First-principles data

Compound	Space group	Functional	Result
Sr2Mg6Zn3	No. 189	DFT-r2SCAN	ρ × λ (worst axis) 17.8 ×10⁻¹⁶ Ω m²
Mg2RhZn3	No. 166	DFT-r2SCAN	ρ × λ (worst axis) 13.5 ×10⁻¹⁶ Ω m²
Cr2Ni9Ir	No. 2	DFT-r2SCAN	ρ × λ (worst axis) 16.4 ×10⁻¹⁶ Ω m²; current spin polarisation P 9 %
Nb2AuZn	P21/m	DFT-r2SCAN	ρ × λ (worst axis) 17.2 ×10⁻¹⁶ Ω m²